- hydroxylated (101) face of α-cristobalite SiO₂ with 4.9 OH nm⁻² present as single silanols, band of the O-H stretch of OH bonded to Si and Zr (one mode per cell) at the reacting site after the step Zr-O-H* + Hf(NMe2)4 → Zr-O-Hf(NMe2)3* + HNMe2 (earlier: ZrCl4 binds at O-H and loses Cl as HCl, then H2O replaces the grafted group's Cl with OH, releasing HCl (three times)), 1.6 nm² supercell: r²SCAN+rVV10 (remark: the product may have lower forms) mean length of the stretching bonds 0.973 Å, Cartesian force constant between the bond's two atoms (along the bond) 44.8 eV/Å²